With PBEsol, we obtain for randomly placed Rh atoms on Ru sites in RuAl (Pm-3m) (25.0 per 100 lattice sites, or 50% of the Ru sites) a typical nearest-neighbor distance d(Rh–Rh) of 2.95 Å, a typical shortest Rh–Ru distance for each Rh atom of 2.97 Å, a typical shortest Rh–Al distance for each Rh atom of 2.57 Å, a typical nearest-neighbor distance d(Ru–Ru) of 2.98 Å, a typical shortest Ru–Al distance for each Ru atom of 2.55 Å and a typical nearest-neighbor distance d(Al–Al) of 2.94 Å.